Simulation summary

crystal; space group; method; result
ZnPdRhLi; F-43m, no. 216; PET-OMAD-S (machine-learned potential); "longitudinal wave velocity of the polycrystalline aggregate 4.772 km/s; transverse acoustic velocity vT in polycrystalline form 2.386 km/s; Debye temperature ΘD from the average sound velocity 339.9 K"
PtW; P4/nmm, no. 129; HSE; K0 299 GPa